At the PBEsol+D3 level, CsIF (space group I4/mmm, tetragonal) shows a bulk modulus B of 20 GPa.

According to mBEEF, CrPO5 (space group Cc) has a largest local spin magnetic moment μ_spin of 1.184 μ_B.

According to revTPSS, the Ta_Zr defect in ZrWO4 (space group I41/amd, tetragonal) (1 in every 4 substituted) (remark: doubtful: it includes the strain energy of another functional's geometry) has a substitutional energy of 3.22 eV.

At the LDA level, the P_Se defect in Rb2Cd2OSe2 (space group C2/m, monoclinic) (1 in every 8 substituted) (remark: doubtful: it includes the strain energy of another functional's geometry) shows a substitutional energy of 2.48 eV.